Compound  Symmetry  System  Method  Remark  Formation energy [eV/atom]
Pd3Ag2Hg2  C2/c  -  WC  doubtful: it includes the strain energy of another functional's geometry  -0.27
Pt3AgAu  Cm  -  DFT-r2SCAN  doubtful: it includes the strain energy of another functional's geometry  -0.01
SrPbHf2O6  Cm  -  SCAN  doubtful: it includes the strain energy of another functional's geometry  -3.17
spinel zinc gallate  Fd-3m  -  DFT-HSE06  -  -1.92
Ba4Co4Si3Ge  I4mm  -  SevenNet-l3i5 (machine-learned potential)  doubtful: it relaxed to a cell whose proportions differ from the given one's by over 8%  -0.50
Ni7PdCu2Ag2  P1  -  DFT-r2SCAN  doubtful: it includes the strain energy of another functional's geometry  0.17
ScPt2Zn  I-4m2  -  SevenNet-0 (machine-learned potential)  -  -0.96
Sr4Pb4S4Te3Se  R3m  -  DFT-HSE06  -  -1.31
Hf8NiGe3  P422  -  DFT-PBEsol  -  -0.60
Mg2ScCu  P4mm  -  DFT-PBEsol  -  -0.11
HfZr2Co3  P-3m1  -  SevenNet-l3i5 (machine-learned potential)  -  -0.34
tin monosulfide  Cmc2_1  two-dimensional crystal, 1-layer-thick film  DFT-r2SCAN  doubtful: it includes the strain energy of another functional's geometry  -0.44
RuBiO4  P2_1/c  -  DFT-r2SCAN  -  -1.14
Ca2CdBi2  Cmc2_1  -  DFT-HSE06  -  -0.77
Ni2SeTe2  P-1  -  SevenNet-0 (machine-learned potential)  -  -0.20
Al3In2As2Sb3  Cm  -  DFT-PBEsol  -  -0.17
Mo2Al  P-3m1  -  PET-MAD-S 1.6 (machine-learned potential)  -  -0.29
Ti2PdCu2  P4/nmm  -  PET-MAD-S 1.6 (machine-learned potential)  -  -0.31
Al4Ga3B3P8As2  Cm  -  DFT-PBEsol  doubtful: it relaxed to a cell whose proportions differ from the given one's by over 8%  -0.25
yttrium(III) selenide  C2/c  -  mBEEF  doubtful: it includes the strain energy of another functional's geometry  -2.10
PtAgGa2  Pmc2_1  -  DFT-r2SCAN  -  -0.36
Hf3In  P6_3/mmc  -  SCAN  -  -0.21
Cd5Se3Te2  Imm2  -  SevenNet-l3i5+D3(BJ) (machine-learned potential)  -  -0.47
TiHf2NbO8  Cmmm  -  DFT-PBEsol  -  -3.14